Simulation summary

[a learned potential, on a structure that the potential relaxed and DFT didn't] SnPbNb₄Zr₂C₄ in P3m1: MLIP-relaxed volume (no DFT relaxation) = 15.34 Å^3/atom, MLFF formation energy E_form of the MLFF-optimised structure without DFT re-optimisation = -0.623 eV/atom, MLIP energy above competing phases (MLIP-relaxed structure, no DFT relaxation) = 103 meV per atom